Simulation summary

crystal; space group; system; method; remark; result
SrSbSe2F; P4/nmm, #129; +2.4% biaxial strain in the (001) plane; PBE+D3(BJ); -; "energy relative to the unstrained cell 9.093 meV/atom; mean in-plane stress, positive in tension 2.495 GPa"
PbSi5N8; R-3m; +1.5% biaxial strain in the (0001) plane; PBE; -; "energy relative to the unstrained cell 7.615 meV/atom; mean in-plane stress, positive in tension 8.377 GPa"
Cs2SnBr2I4; Imm2; +1.6% uniaxial strain along [001]; PET-OMAD-S (machine-learned potential); -; "energy relative to the unstrained cell 0.414 meV/atom; uniaxial stress, positive in tension 0.200 GPa"
LaYAl2O6; R32, #155; +1.6% biaxial strain in the (0001) plane, other dimensions held; MACE-MPA-0 (machine-learned potential); -; "energy relative to the unstrained cell 8.208 meV/atom; mean in-plane stress, positive in tension 7.364 GPa"
Nb4AsP3; C2, #5; +1.5% biaxial strain in the (010) plane; PET-MAD-S 1.6 (machine-learned potential); -; "energy relative to the unstrained cell 6.921 meV/atom; mean in-plane stress, positive in tension 4.450 GPa"
TiTa4NbC6; Cm, #8; -4.5% uniaxial strain along [010], other dimensions held; PET-OMAD-S (machine-learned potential); -; "energy relative to the unstrained cell 37.34 meV/atom; uniaxial stress, positive in tension -25.95 GPa"
Ta2Al3C4; P63/mmc, #194; +2% uniaxial strain along [1-100]; PET-MAD-S 1.6 (machine-learned potential); -; "energy relative to the unstrained cell 4.861 meV/atom; uniaxial stress, positive in tension 7.058 GPa"
HfZrNi2Si4; Pm, #6; -3% biaxial strain in the (001) plane; LDA; doubtful; energy relative to the unstrained cell 22.19 meV/atom
HfZrNbN3; P3m1, #156; +4.5% uniaxial strain along [0001]; PBEsol; doubtful; energy relative to the unstrained cell 22.88 meV/atom
NaYAsBr; R3m, #160; +2% biaxial strain in the (0001) plane, other dimensions held; PBE; -; "energy relative to the unstrained cell 6.124 meV/atom; mean in-plane stress, positive in tension 1.644 GPa"
TaNb4N5; Amm2, #38; +1.5% biaxial strain in the (001) plane; PET-OMat-S (machine-learned potential); -; "energy relative to the unstrained cell 10.93 meV/atom; mean in-plane stress, positive in tension 10.21 GPa"
HfZrO4; Pc, #7; +1.5% biaxial strain in the (100) plane; SevenNet-l3i5 (machine-learned potential); -; "energy relative to the unstrained cell 5.315 meV/atom; mean in-plane stress, positive in tension 4.622 GPa"
B3 AgBr; -; +0.5% biaxial strain in the (001) plane; SevenNet-0 (machine-learned potential); -; "energy relative to the unstrained cell 0.054 meV/atom; mean in-plane stress, positive in tension 0.054 GPa"
Cu3PS2Se2; C2; +2.25% shear strain between [100] and [010]; PET-OMat-S (machine-learned potential); -; "energy relative to the unstrained cell 1.267 meV/atom; shear stress 0.975 GPa"
TlSe; P63/mmc, #194; +1% biaxial strain in the (0001) plane; PBE; doubtful; energy relative to the unstrained cell 1.342 meV/atom
rutile TiO2; -; +2% uniaxial strain along [001]; rSCAN; -; "energy relative to the unstrained cell 4.878 meV/atom; uniaxial stress, positive in tension 7.622 GPa"
Sc5In2N7; R-3m, #166; +2.25% biaxial strain in the (0001) plane, other dimensions held; PET-OMat-S (machine-learned potential); -; "energy relative to the unstrained cell 16.81 meV/atom; mean in-plane stress, positive in tension 9.599 GPa"
HfZrNb2O8; Pm, #6; -1.5% uniaxial strain along [001]; PBEsol; -; "energy relative to the unstrained cell 1.425 meV/atom; uniaxial stress, positive in tension -2.531 GPa"
rutile HfO2; -; +2.4% biaxial strain in the (001) plane; MACE-MPA-0 (machine-learned potential); -; "energy relative to the unstrained cell 15.24 meV/atom; mean in-plane stress, positive in tension 7.752 GPa"
WMo3S8; P-6m2, #187; -0.8% biaxial strain in the (0001) plane; GFN1-xTB (tight binding); doubtful: it relaxed to a cell whose proportions differ from the given one's by over 8%; "energy relative to the unstrained cell 1.382 meV/atom; mean in-plane stress, positive in tension -1.626 GPa"
IrCo3GeSi3; R3, #146; +3% uniaxial strain along [11-20], other dimensions held; PBEsol; -; "energy relative to the unstrained cell 10.70 meV/atom; uniaxial stress, positive in tension 9.473 GPa"
Sc4InB2N7; Cm; +0.5% biaxial strain in the (001) plane; SevenNet-0 (machine-learned potential); -; "energy relative to the unstrained cell 0.390 meV/atom; mean in-plane stress, positive in tension 1.040 GPa"
Ga3Al3P5As; P3m1, #156; +1% biaxial strain in the (0001) plane, other dimensions held; PET-OMat-S+D3(BJ) (machine-learned potential); -; "energy relative to the unstrained cell 2.689 meV/atom; mean in-plane stress, positive in tension 2.014 GPa"
TiV2W3N6; Imm2; -1.5% uniaxial strain along [001]; MACE-MPA-0 (machine-learned potential); -; "energy relative to the unstrained cell 3.255 meV/atom; uniaxial stress, positive in tension -7.499 GPa"